compound & system & functional & remark & work function of the uncoated surface [eV] \\
\hline
pristine (110) facet of Mo & ordered monolayer of the carboxylic acid C13H10O2 (R-COOH → RCOO* + ½ H2, R = biphenyl-4-yl), 4.09 molecules/nm², 2 per cell & optB88-vdW on rev-vdW-DF2 geometries & not checked against measurements; noisy by about 0.05 eV & 4.85 \\
pristine (110) facet of W & ordered monolayer of the alcohol C18H38O (R-OH → RO* + ½ H2, R = octadecyl), 4.72 molecules/nm², 1 per cell & optB88-vdW on rev-vdW-DF2 geometries & not checked against measurements; noisy by about 0.05 eV & 5.07 \\
clean TiN(100) surface & ordered monolayer of the carboxylic acid C13H10O2 (R-COOH → RCOO* + ½ H2, R = biphenyl-4-yl), 3.2 molecules/nm², 2 per cell & optB88-vdW on rev-vdW-DF2 geometries & not checked against measurements; noisy by about 0.05 eV & 3.19 \\
pristine (111) facet of Rh & ordered monolayer of the thiol C18H38S (R-SH → RS* + ½ H2, R = octadecyl), 4.6 molecules/nm², 2 per cell & optB88-vdW on rev-vdW-DF2 geometries & not checked against measurements; noisy by about 0.05 eV & 5.46 \\
pristine (111) facet of Ir & ordered monolayer of the thiol C4H10S (R-SH → RS* + ½ H2, R = butyl), 5.24 molecules/nm², 1 per cell & BEEF-vdW on rev-vdW-DF2 geometries & not checked against measurements & 5.72 \\
pristine (100) facet of Cu & ordered monolayer of the phosphonic acid C6H7O3P (R-PO(OH)2 → RPO3* + H2, R = phenyl), 4.51 molecules/nm², 2 per cell & optB88-vdW on rev-vdW-DF2 geometries & not checked against measurements; noisy by about 0.05 eV & 4.83 \\
bare Ru(0001) & ordered monolayer of the alcohol C4H10O (R-OH → RO* + ½ H2, R = butyl), 3.97 molecules per nm², 1 per cell & optB88-vdW on rev-vdW-DF2 geometries & not checked against measurements; noisy by about 0.05 eV & 5.32 \\
pristine (111) facet of Pt & ordered monolayer of the thiol C4H10S (R-SH → RS* + ½ H2, R = butyl), 3.75 molecules/nm², 1 per cell & optB88-vdW on rev-vdW-DF2 geometries & not checked against measurements; noisy by about 0.05 eV & 5.98 \\
pristine (0001) facet of Co & ordered monolayer of the alkyne C14H26 (R-C≡CH → RCC* + ½ H2, R = dodecyl), 4.76 molecules/nm², 1 per cell & optB88-vdW on rev-vdW-DF2 geometries & not checked against measurements; noisy by about 0.05 eV & 5.24 \\
bare Ta(110) & ordered monolayer of the carboxylic acid C19H38O2 (R-COOH → RCOO* + ½ H2, R = octadecyl), 3.72 molecules per nm², 2 per cell & r2SCAN+rVV10 on rev-vdW-DF2 geometries & not checked against measurements & 5.02 \\
bare Ag(111) & ordered monolayer of the thiol C2H6S (R-SH → RS* + ½ H2, R = ethyl), 3.97 molecules per nm², 2 per cell & optB88-vdW on rev-vdW-DF2 geometries & not checked against measurements; noisy by about 0.05 eV & 4.81 \\
pristine (111) facet of Au & ordered monolayer of the thiol C18H38S (R-SH → RS* + ½ H2, R = octadecyl), 3.92 molecules/nm², 2 per cell & rev-vdW-DF2 & not checked against measurements; without the herringbone reconstruction & 5.49 \\